Simulation summary

α-cristobalite SiO2(101) surface with a coverage of 4.9 F/nm², etch step (*O)SiF3 + HCl(g) → *OH + SiClF3(g) (HCl breaking the last Si-O back bond; once the site has reacted with 2 HF), A_cell = 1.63 nm² | r2SCAN+rVV10 (remark: not checked against measurements) | adsorption energy before reaction (negative if bound): -0.30 eV | reaction energy (from the separated reactants to the separated products): 0.47 eV | reaction energy (from the separated reactants to the separated products, at the best site found): 0.37 eV | reaction energy (from the separated reactants to the adsorbed products, before desorption): 0.04 eV | desorption energy of the gaseous product: 0.44 eV
ScF3(100) at its fivefold site, ligand transfer F* + BCl3 → Cl* + BFCl2, which hands Cl to a top Sc atom (originally bonded to 5 F), 1.62 nm² cell | ωB97M-V//r2SCAN+rVV10 (remark: not checked against measurements) | adsorption energy before reaction (negative if bound): -1.31 eV | reaction energy (from the separated reactants to the separated products): -0.63 eV | reaction energy (from the separated reactants to the adsorbed products, before desorption): -1.93 eV | desorption energy of the gaseous product: 1.30 eV
Si(111) with one H on each top Si atom, etch step (*Si)3SiCl + HCl(g) → (*Si)2SiCl2 + *SiH (HCl breaking the Si-Si back bond), 1.15 nm² slab cell | RPBE//r2SCAN+rVV10 (remark: not checked against measurements) | adsorption energy before reaction (negative if bound): 0.01 eV
hydroxylated α-Al2O3(0001) surface (15.3 bridging OH nm⁻²), reaction O-H* + SiMe3(NHSiMe3) → O-SiMe3* + SiMe3(NH2) (first ligand exchange), in-plane supercell area 1.37 nm² | ωB97M-V//r2SCAN+rVV10 (remark: not checked against measurements) | adsorption energy before reaction (negative if bound): -0.86 eV | reaction energy (from the separated reactants to the separated products): -0.31 eV | reaction energy (from the separated reactants to the separated products, at the best site found): -0.45 eV | reaction energy (from the separated reactants to the adsorbed products, before desorption): -1.02 eV | desorption energy of the gaseous product: 0.72 eV
α-AlF3(01-12) with one added AlF3 unit, ligand transfer F* + SiCl(CH3)3 → Cl* + SiF(CH3)3, which hands Cl to the added Al atom (originally bonded to 5 F), 1.92 nm² cell | RPBE//r2SCAN+rVV10 (remark: not checked against measurements) | adsorption energy before reaction (negative if bound): 0.04 eV | reaction energy (from the separated reactants to the separated products): -0.04 eV | reaction energy (from the separated reactants to the adsorbed products, before desorption): 0.36 eV | desorption energy of the gaseous product: -0.40 eV
2×1-reconstructed Si0.5Ge0.5(100) surface, one H per dimer atom, etch step (*Si)2(*SiH)GeH + HF(g) → (*Si)(*SiH)GeHF + *SiH (HF breaking the Ge-Si back bond), Ge site with initial d(Ge–H) = 1.54 Å and d(Ge–Si) = 2.40, 2.41, 2.44 Å, 1.22 nm² supercell | RPBE//r2SCAN+rVV10 (remark: not checked against measurements; one random arrangement of the alloy) | adsorption energy before reaction (negative if bound): 0.04 eV | reaction energy (from the separated reactants to the product): 0.56 eV
clean GaAs (110), reaction Zn(CH3)2(g) → ZnCH3* + CH3* (dissociative adsorption; ZnCH3 goes to the As atom and CH3 to the Ga atom) at two top atoms that surface each other across a trough (bare Ga and bare As), in-plane supercell area 1.35 nm² | HSE06-D3(BJ)//r2SCAN+rVV10 (remark: not checked against measurements) | adsorption energy before reaction (negative if bound): -0.82 eV | reaction energy (from the separated reactants to the product): -1.04 eV
Cl-terminated m-HfO2(-111) (9.2 Cl nm⁻²), ligand transfer Cl* + Hhfac → hfac* + HCl, which hands hfac to a top Hf atom (originally bonded to 4 O and 3 Cl), 1.31 nm² slab cell | r2SCAN+rVV10 (remark: not checked against measurements; includes the strain of a crowded layer) | adsorption energy before reaction (negative if bound): -0.55 eV
otherwise H-covered GaN(0001), reaction H2(g) + C2H5* → H* + C2H6(g) (exchange with a surface group; the molecule's H atom bonds to the surface group's C atom, and the rest of the molecule stays on the surface) at a surface Ga atom, H on three top atoms in four, a neighbouring Ga bears H, 1.05 nm² cell | rev-vdW-DF2//r2SCAN+rVV10 (remark: not checked against measurements) | adsorption energy before reaction (negative if bound): -0.17 eV | reaction energy (from the separated reactants to the separated products): -0.09 eV | reaction energy (from the separated reactants to the adsorbed products, before desorption): -0.45 eV | desorption energy of the gaseous product: 0.36 eV
pristine Co(0001) surface, etch step CH3F(g) → CH3 (on 3 Co) + F (on 3 Co) (CH3F breaking its C-F bond), 0.84 nm² slab cell | RPBE//r2SCAN+rVV10 (remark: not checked against measurements) | adsorption energy before reaction (negative if bound): 0.21 eV | reaction energy (from the separated reactants to the product): -0.56 eV
GaN(0001) with H background coverage around the reaction site, reaction NH3(g) + CH3* → NH2* + CH4(g) (exchange with a surface group; the molecule's H atom bonds to the surface group's C atom, and the rest of the molecule stays on the surface) at a surface In atom next to Ga, H coverage of 3/4 monolayer, adjacent Ga-H group, surface supercell of 1.05 nm² | RPBE//r2SCAN+rVV10 (remark: not checked against measurements) | adsorption energy before reaction (negative if bound): -1.08 eV | reaction energy (from the separated reactants to the separated products): -0.65 eV | reaction energy (from the separated reactants to the adsorbed products, before desorption): -0.45 eV | desorption energy of the gaseous product: -0.20 eV
NH2/NH-terminated β-Si3N4(0001) (6.0 NH2/nm², 6.0 NH/nm²), etch step (*N)2(*NH)SiF + PF5(g) → (*N)2SiF2···*NH(PF4) (PF5 adding across the Si-N back bond (to *NH)), A_cell = 1.50 nm² | HSE06-D3(BJ)//r2SCAN+rVV10 (remark: not checked against measurements) | adsorption energy before reaction (negative if bound): -0.43 eV